DFT results

free-standing (011) slab of polar orthorhombic (Pca21) ZrO<sub>2</sub> with 16 cation layers, polar axis along c, clean surfaces, labeled by the as-cut polarization
functional: r2SCAN on r2SCAN+rVV10 geometries
remark: not checked against measurements; the film left that phase as it relaxed, and what it became depends on the search
excess energy per surface area (mean of both faces, relative to the crystal): 1.449 J/m²
energy relative to the bulk monoclinic (P21/c) phase: 263.8 meV per cation
vacuum level at the polarization's positive face minus that at its negative face: 0.00 eV

gaseous ZrCl3(StBu), name: (tert-butanethiolato)trichlorozirconium
functional: ωB97M-V without VV10//ωB97X-D3(BJ)
remark: not checked against measurements
mean static electronic polarizability: 23.1 Å³

amorphous indium gallium zinc oxide with an atomic ratio of In:Ga:Zn = 2:1:2, Zn atom (bonded to 4 O; 3.90 Å from the defect) at an O vacancy holding one H (charge -1; as H on metal; the missing O was bonded to 2 In and 2 Zn; nearest metals In at 2.2 Å, In at 2.2 Å, Zn at 2.5 Å, Zn at 2.9 Å and Zn at 3.0 Å)
functional: r2SCAN meta-GGA
remark: such values missed their lab check; a learned potential made the glass; it may ionize in a larger cell; metals trap two of the electrons, and in HSE06 such forms are almost never as stable as charge +1; includes a lasting rearrangement of the glass
quadrupole coupling C_Q of ⁶⁷Zn: 24.1 MHz
field-gradient asymmetry η: 0.81

amorphous Al<sub>2</sub>O<sub>3</sub> with 7.2×10¹⁴ OH/cm², MoO2Cl2 adsorbed on a full inhibitor layer of benzotriazole (bound by benzotriazole + OH* → C6H4N3* + H2O; 3.6 per nm²), less one molecule per cell,, A = 1.11 nm² per cell
functional: transition-state theory on rev-vdW-DF2//r2SCAN+rVV10
remark: not checked against measurements; one patch of a glass that a learned potential made; the slab has a lower form; with estimated vibrations
Arrhenius activation energy of molecular desorption (400 °C): 1.13 eV
log10 of the rate constant of molecular desorption in s⁻¹ (250 °C): 7.5
log10 of the rate constant of molecular desorption in s⁻¹ (400 °C): 9.9
log10 of the rate constant of molecular desorption in s⁻¹ (550 °C): 11.4

cyclo[CH<sub>2</sub>CH<sub>2</sub>CH<sub>2</sub>CH<sub>2</sub>CHCH] adsorbate on the Si-terminated (110) surface of Mo<sub>5</sub>Si<sub>3</sub>
functional: rev-vdW-DF2
zero-point energy change on adsorption: 0.02 eV
net Bader charge on the adsorbate: -1.15 e
work function change on adsorption (one adsorbate per 1.01 nm²): -0.72 eV
highest harmonic wavenumber of the adsorbate: 2969 cm-1

AlF<sub>3</sub> (bulk) (R-3c), etch reaction AlF3(s) + NH3(g) → AlF3(NH3)(g)
functional: RPBE//r2SCAN+rVV10
remark: only r2SCAN+rVV10 has a lab check's verdict
overall reaction energy per atom removed: 0.32 eV

the reaction Sc(Me-amd)* → Sc(CH3NC(CH3)NCH2)* + H* on Sc/Si-terminated ScSi(010) (axes c < a < b), Me-amd: N,N'-dimethylacetamidinate
functional: optB88-vdW//rev-vdW-DF2
remark: this method puts whole depositions too far uphill; the program warned about an electronic state
reaction energy (each species adsorbed separately): 0.07 eV

germanium, substitutional oxygen atom, charge q = 0, with off-site relaxation of O, n<sub>def</sub> = 1×10²⁰ cm⁻³
functional: HSE06 (partly with r2SCAN force constants) + T-matrix and Boltzmann transport
remark: the same calculation in r2SCAN missed its lab check; from a small supercell, whose images affect the defect strongly; rough, as an atom is too loosely held to be harmonic; rough, as it relaxed to another structure than r2SCAN's; that move may be an artifact of one k-point; rough, as its distortion may be an artifact of one k-point
mean phonon-defect scattering rate from the force-constant change alone (0.5 THz): 5.7 ns⁻¹
mean phonon-defect scattering rate from the force-constant change alone (1 THz): 53 ns⁻¹
mean phonon-defect scattering rate from the force-constant change alone (1.5 THz): 58 ns⁻¹
mean phonon-defect scattering rate from the force-constant change alone (2 THz): 85 ns⁻¹
mean phonon-defect scattering rate from the force-constant change alone (3 THz): 98 ns⁻¹
mean phonon-defect scattering rate from the force-constant change alone (4 THz): 91 ns⁻¹

OsAl (Pm-3m), aluminum antisite on the osmium site
functional: PBEsol + dilute-defect thermodynamics
remark: not checked against measurements
effective formation energy at low temperature (stoichiometric crystal): 1.07 eV

Ta2Te3 (C2/m), r2SCAN structure, axes b < c < a
functional: LAK
remark: without dispersion, so weakly bound layers or chains may lie too far apart
mean Fermi velocity: 3.00 ×10⁵ m/s

Si(100)-(2×1):H,OH (one OH and one H per dimer, every OH on the same side of the row) after substituting Cl for 0.8 OH per nm², reaction OH(surface) + 1/2 Cl2(g) → Cl(surface) + 1/2 O2(g) + 1/2 H2(g), surface area of 1.18 nm² per cell
functional: RPBE//r2SCAN+rVV10
remark: r2SCAN+rVV10 missed its lab check on metals
mean reaction energy (from zero up to this coverage): 1.27 eV

amorphous Ga-Zn oxide (Ga:Zn = 1:5), O atom (bonded to 4 Zn; 3.96 Å from the defect) at interstitial H (charge +1; as a hydroxyl; nearest metals Zn at 2.4 Å, Zn at 2.6 Å, Zn at 2.6 Å, Zn at 2.6 Å and Zn at 2.7 Å)
functional: HSE06 on r2SCAN geometries
remark: such values missed their lab check; a learned potential made the glass
quadrupole coupling C_Q of ¹⁷O: 1.63 MHz

indium phosphide, indium-site vanadium, uncharged, 2 unpaired e⁻
functional: r2SCAN + T-matrix
remark: not checked against measurements; leaves out scattering by the defect's spin or reorientation
resonant phonon-scattering frequency: 3.0 THz

interstitial C in a stack of amorphous HfO2 between Ru(0001) electrodes, 1.0 Å from the electrode's outer plane at interface 1, 10.5×10¹³ per cm²
functional: HSE06 hybrid DFT
remark: one site in one model; run without spin
number of Bader electrons that the electrode gains from the defect: -0.67
Bader charge of the C atom: -0.79 e

reaction Ru(CH3C(O)CC(CH3)O)(acac)(CO)2* → Ru(acac)(CO)2* + CH3C(O)CC(CH3)O* on Al-terminated RuAl(100), acac: acetylacetonate
functional: harmonic transition-state theory on RPBE//rev-vdW-DF2
remark: a bond is so stretched that an adsorbate may be little more than its pieces; the barrier may be too low, as DFT didn't follow the whole path
log10 of the forward rate constant in s⁻¹ (200 °C): 8.0
log10 of the forward rate constant in s⁻¹ (300 °C): 8.9
log10 of the forward rate constant in s⁻¹ (400 °C): 9.6

reactant complex (RC) for the abstraction HfCl<sub>4</sub>(g) + SiH<sub>3</sub>(g) → HfCl<sub>3</sub>(g) + SiH<sub>3</sub>Cl(g), spin doublet
functional: ωB97X-D3(BJ)
Hf-Cl distance (bond that the reaction breaks): 2.34 Å
Hf-Cl Mayer bond order (bond that the reaction breaks): 1.10
Si-Cl distance (bond that the reaction forms): 3.33 Å
Si-Cl Mayer bond order (bond that the reaction forms): 0.04

AlI<sub>2</sub>(a) → AlI(a) + I(a) on the Al-terminated (110) face of Al<sub>3</sub>Ta
functional: harmonic transition-state theory on RPBE//rev-vdW-DF2
log10 of the forward rate constant in s⁻¹ (200 °C): 8.4
log10 of the forward rate constant in s⁻¹ (300 °C): 9.1
log10 of the forward rate constant in s⁻¹ (400 °C): 9.5

step Ni(CH<sub>3</sub>NC(CH<sub>3</sub>)NCH<sub>2</sub>)* → Ni* + CH<sub>3</sub>NC(CH<sub>3</sub>)NCH<sub>2</sub>* on the (111) face of NiSi, Ni/Si-terminated
functional: harmonic transition-state theory on rev-vdW-DF2
remark: this method missed its lab check on barriers; the saddle has no imaginary mode on a rigid slab
log10 of the forward rate constant in s⁻¹ (200 °C): 3.2
log10 of the forward rate constant in s⁻¹ (300 °C): 4.7
log10 of the forward rate constant in s⁻¹ (400 °C): 5.7
log10 of the backward rate constant in s⁻¹ (300 °C, per site at unit coverages): 7.0

amorphous MoO3 with 4.1 OH per nm² (a model of molybdenum's native oxide), reaction OH* + AcOH → OAc* + H2O (AcOH = acetic acid), 1.46 nm² cell, gas at 10 Pa
functional: transition-state theory on ωB97M-V//r2SCAN+rVV10
remark: r2SCAN+rVV10 missed its lab check on sticking probabilities; a lower path may exist; one patch of a glass that a learned potential made
log10 of the net rate per site in s⁻¹, ignoring competing reactions (150 °C): 3.1
log10 of the net rate per site in s⁻¹, ignoring competing reactions (250 °C): 2.4
log10 of the net rate per site in s⁻¹, ignoring competing reactions (350 °C): 1.9
log10 of the net rate per site in s⁻¹, ignoring competing reactions (450 °C): 1.5

amorphous indium-gallium oxide (3:1 In:Ga), O atom (bonded to 2 In and 1 Ga at 1.89 to 2.15 Å), defect-free, melt-quenched sample 1
functional: r2SCAN with semicore states
remark: such values missed their lab check; a learned potential made the glass
quadrupole coupling C_Q of ¹⁷O: 3.82 MHz

amorphous In-Zn oxide (In:Zn = 1:2), O atom (neighbours Zn at 1.98 Å (which has 4 O), In at 2.11 Å (6 O), In at 2.13 Å (4 O), Zn at 2.26 Å (5 O); 2.56 Å from the defect) at an O vacancy (charge +1; the missing O was bonded to 4 In; nearest metals In at 1.9 Å, In at 2.0 Å, In at 2.5 Å, Zn at 2.9 Å and In at 3.0 Å)
functional: HSE06 on r2SCAN geometries
remark: not checked against measurements; a learned potential made the glass; it may ionize in a larger cell; this form is never the stable one in HSE06
isotropic ¹⁷O hyperfine coupling: -71.1 MHz
principal ¹⁷O hyperfine value (smallest in size): -59.5 MHz
principal ¹⁷O hyperfine value (middle in size): -59.6 MHz
principal ¹⁷O hyperfine value (largest in size): -94.2 MHz

amorphous Ta<sub>2</sub>O<sub>5</sub> network, one N2 molecule, transition-state structure in one cell's limiting constriction, whose centre lies 2.17 Å from the nearest atom of the undistorted network, shortest contact 2.43 Å from guest N to host O
functional: r2SCAN+rVV10
remark: a learned potential made the glass; what the saddle joins is unconfirmed; the top is approximate, as no saddle converged
harmonic wavenumber of the guest with the glass held still (highest mode): 2480 cm-1
harmonic wavenumber of the guest with the glass held still (2nd highest mode): 340 cm-1
harmonic wavenumber of the guest with the glass held still (3rd highest mode): 310 cm-1
harmonic wavenumber of the guest with the glass held still (4th highest mode): 220 cm-1
harmonic wavenumber of the guest with the glass held still (5th highest mode): 200 cm-1

hydroxylated (-111) face of monoclinic-phase HfO<sub>2</sub> bearing 2.3 terminal and 2.3 bridging OH groups per square nanometer, surface Hf atom (bonded to 7 O and H; 2.0 Å below the adsorbate-free surface's top heavy atom) beside intact adsorbed trisilylamine, areal coverage of 0.76 per square nanometer
functional: PBEsol ΔSCF on r2SCAN+rVV10 geometries
remark: its lab check passed, but had no case like this; less sure for a transition metal in a compound
core-level Hf 4f7/2 binding-energy shift (relative to the substrate's own line): 0.16 eV

one Hf atom on a free-standing pristine MoTe<sub>2</sub> monolayer with the trigonal prismatic 1H structure, at the energy maximum along the penetration reaction coordinate
functional: r2SCAN+rVV10
remark: the spin state depends on the k-mesh; the top is a crossing of two electronic states
Hirshfeld moment of Hf: 0.98 μB
net spin moment: 2 μB

normal Si-Si bond in the near-interface region of SiO<sub>2</sub> on (001)-oriented Si (model 3), site bonded to 1 O + 3 Si, 1.6 Å into Si from interface 1
functional: HISS
remark: one site in one model; the same calculation in HSE06 missed its lab check
effective correlation energy U (charge +1): -0.89 eV

pristine am-InGaZnO<sub>4</sub> surface, surface Ga atom (bonded to 4 O, and to Cl of the adsorbate; 2.1 Å below the adsorbate-free surface's top heavy atom) beside intact adsorbed ZrCl4, areal coverage of 0.86 per square nanometer
functional: r2SCAN on r2SCAN+rVV10 geometries
remark: one small patch, and a learned potential made the glass
Bader charge of Ga (ground state): 1.92 e
Bader charge of Ga (with the core hole, counting its charge): 2.28 e

V_O–N complex near the a-Al<sub>2</sub>O<sub>3</sub>/a-InGaZnO<sub>4</sub> interface, within non-crystalline Al<sub>2</sub>O<sub>3</sub>, 2.0 Å from interface no. 2
functional: HSE06 hybrid DFT
remark: one site in one model; the glass itself may hold the carrier; its depth differs with its charge; this method missed its lab check
transition level above valence band of amorphous InGaZnO4 (+3/+2): 0.52 eV
transition level above valence band of amorphous InGaZnO4 (+1/0): 1.95 eV

α-cristobalite SiO2(101) with 4.9 F per nm², ligand transfer F* + BBr3 → Br* + BFBr2, which hands Br to a top Si atom (originally bonded to 3 O and 1 F), 1.63 nm² cell
functional: r2SCAN+rVV10
Br-Si distance at the transition state (a bond that the reaction forms): 2.48 Å
B-F distance at the transition state (a bond that the reaction forms): 1.50 Å
B-Br distance at the transition state (a bond that the reaction breaks): 2.14 Å
F-Si distance at the transition state (a bond that the reaction breaks): 1.90 Å
lower bound on the transition state's imaginary frequency: 87 cm-1

the gas-phase dissociation AlH2(OH) → AlH2 + OH
functional: CCSD(T)//ωB97X-D3(BJ)
remark: not checked against measurements
bond dissociation energy at 0 K: 5.58 eV

Ti<sub>6</sub>Si<sub>2</sub>B (P-62m), relaxed using the r2SCAN functional
functional: DFT (PBEsol)
mean Fermi velocity: 2.92 ×10⁵ m/s

pseudomorphic Ti/Pd(100)
functional: r2SCAN+rVV10
remark: this method missed its lab check on wetting; the slab's magnetism may be an artefact
energy per atom to add monolayer 1 from the unstrained bulk metal (negative if it wets): -0.54 eV
energy per atom to add monolayer 2 from the unstrained bulk metal: -0.27 eV
energy per atom to add monolayer 3 from the unstrained bulk metal: 0.11 eV
change in surface energy from the first monolayer, against the bulk metal: -1.14 J/m²
binding energy per atom of the first monolayer against free atoms (positive if bound): 5.41 eV
energy per atom to bury the first monolayer under the substrate's top layer: -1.31 eV

monoclinic gallium oxide, oxygen-site carbon, oxygen site having 4 gallium neighbours, mean distance 2.01 Å, excess of spin-up over spin-down worth 1 μB at charge -1 and 0 μB at charge -2, charge -1 relaxed to a metastable form
functional: HSE06 + one-dimensional multiphonon theory
remark: other routes probably dominate; such values missed their lab check badly, and real capture can be far faster
direct multiphonon capture cross-section at 300 K (electron capture at charge -1): 7.7e-21 cm²
direct multiphonon capture cross-section at 150 K (electron capture at charge -1): 3.2e-21 cm²
direct multiphonon capture cross-section at 450 K (electron capture at charge -1): 1.1e-20 cm²
direct multiphonon capture coefficient at 300 K (electron capture at charge -1): 1.7e-13 cm³/s
activation energy of the capture cross-section near 300 K (electron capture at charge -1): 0.02 eV